Computed values

* Ru$_2$Al$_3$ (I4/mmm, #139), Os solute, rich limits set by the pure elements or spontaneous vacancies, ignoring other compounds: optB86b-vdW on r2SCAN geometries (remark: the same calculation in r2SCAN missed its lab check; this route is in doubt) equilibrium activation energy of diffusion by Ru vacancies, from its most stable site (Ru-rich) 5.32 eV, equilibrium activation energy of diffusion by Al vacancies, from its most stable site (Ru-rich) 3.19 eV, equilibrium activation energy of diffusion by Ru vacancies, from its most stable site (Al-rich) 3.65 eV, equilibrium activation energy of diffusion by Al vacancies, from its most stable site (Al-rich) 7.09 eV